First-principles data

* Si: the Si(001) surface with 1 B and 2 Ga added, structure d6ef7f: PBEsol energy referenced to the starting point -2.41 eV
* HfO2: monoclinic HfO2 with 3 O added, in charge state −2, structure b6f5c7: PBEsol energy referenced to the starting point -0.57 eV